M06-SX run on AlAsGa2O7 (Cm) finished: calculated E_gap = 5.65 eV
DFT-PBEsol run on CuO6Sc3 (P-1), (010)-plane biaxial strain: +3% finished: lowest zone-center optical phonon frequency (negative if imaginary) = 148.8 cm⁻¹
PET-OMat-S (machine-learned potential) run on AgNi3Ru2 (P4/mmm), lattice parameters set to Fe2Ni3Ag values (remark: without LO-TO splitting) finished: ω_max(Γ) = 281 cm⁻¹
hybrid DFT (HSE06) run on rock-salt CdSe (remark: doubtful) finished: calculated E_gap = 0.55 eV; vs experiment: CdSe (P63mc): band gap = 1.73 eV (bulk)
DFT-PBEsol run on AlCuMo (Fmmm) finished: density of electronic states g(E) within roughly 0.2 eV on either side of the Fermi level = 0.509 states/eV per atom, directionally averaged bare plasma frequency = 3.760 eV, directionally averaged resistivity–mean free path product = 15.38 10⁻¹⁶ Ω m²
DFT (r2SCAN) run on CuPO2 (I-42d) finished: calculated density = 4.538 g/cc, average nearest-neighbour interatomic distance = 1.956 angstrom, cell length a = 4.139 angstrom, unit-cell edge length c = 10.81 angstrom, average distance from the P site to its 4 nearest neighbors = 1.917 angstrom
DFT (r2SCAN) run on PtSi (P4/nmm) finished: calculated density = 12.76 g/cc, average nearest-neighbour interatomic distance = 2.413 angstrom, cell length a = 3.432 angstrom, unit-cell edge length c = 4.932 angstrom, average distance from the Pt site to its 6 nearest neighbors = 2.518 angstrom; vs experiment: PtSi (MnP type, Pnma): density = 12.394 g/cm³ (X-ray density)
DFT (r2SCAN) run on Mg3STe2 (Cc), (001)-plane biaxial strain: +1.5% (remark: without LO-TO splitting) finished: ω_max(Γ) = 307 cm⁻¹
DFT-PBEsol run on CaHf2O6Pb (Imm2) finished: calculated density = 8.787 g/cc, average nearest-neighbour interatomic distance = 2.144 angstrom, cell length a = 5.761 angstrom, unit cell dimension b = 8.021 angstrom, unit-cell edge length c = 5.728 angstrom, average distance from the Ca site to its 5 nearest neighbors = 2.412 angstrom
DFT (r2SCAN) run on Ca2Co4B4ON (Cmmm) finished: longest O–X distance (X = first-shell neighbor) = 1.563 angstrom
DFT (r2SCAN) run on rock-salt ScAs (Fm-3m) finished: G_VRH = 60.44 GPa, aggregate Young's modulus Y (VRH) = 148.5 GPa, C11 = 202.3 GPa, C12 = 35.83 GPa, C44 = 48.68 GPa, maximum zone-centre phonon frequency ω_max of the modelled cell = 241.9 cm⁻¹
DFT-PBEsol run on Ga (P-1) (remark: doubtful) finished: cell length a = 2.787 angstrom, unit cell dimension b = 4.163 angstrom
DFT (r2SCAN) run on Co3RuY2 (R-3m) finished: E_form = -0.20 eV atom⁻¹
DFT (r2SCAN) run on ClHSTl2 (P4mm) finished: E_form = -0.62 eV atom⁻¹
r2SCAN+rVV10 run on Al2AuNi (R3m) finished: calculated E_gap = 0.00 eV
PET-OMAD-S (machine-learned potential) run on Ru2Sc3Tl (P4/mmm) finished: C44 = 52.34 GPa, Poisson's ratio (Hill) = 0.291, vL (polycrystal) = 4.515 km s⁻¹, vt (polycrystal) = 2.453 km s⁻¹, Debye characteristic temperature from elastic data = 311.0 K